{"formula": "HfSiC2", "sg": "P6_3mc", "case": "pressurized to 7.5 GPa", "xc": "GGA-PBEsol", "remark": "doubtful", "static dielectric constant ε0": 19}
{"formula": "V3Cu3AlO8", "sg": "C2/m", "xc": "r²SCAN", "maximum site-projected spin moment [μB]": 1.840}